Simulation summary

HSE06 run on Be4B6O13 (space group R3m) finished: formation energy = -2.60 eV per atom
r2SCAN run on K2BaHfW2O9 (space group P3m1), (01-12) surface finished: surface energy σ = 1.12 J m⁻²
r2SCAN run on Hf2LiN3 (space group P63/mmc) finished: D_calc = 8.77 g cm⁻³, atomisation energy per atom = 6.41 eV per atom
r2SCAN+rVV10 run on Ta7Se2S (space group C2/m) finished: modulus of elasticity in shear = 67 GPa, tensile modulus = 169 GPa
HSE06+D3 run on InBiF8 (space group C2) finished: volume per atom = 15.1 Å^3/atom
r2SCAN run on IrNi3N (space group Pm-3m) finished: volume per atom = 10.5 Å^3/atom
r2SCAN run on HfGa3LaCa2Si2O14 (1 0 0) (space group C2), against: SiC finished: depth of the valence band maximum below the vacuum level in semilocal DFT = 7.49 eV, semi-local DFT electron affinity (EA) = 2.71 eV
r2SCAN run on AlTh2C (space group P63/mmc) finished: modulus of elasticity in shear = 31 GPa, tensile modulus = 82 GPa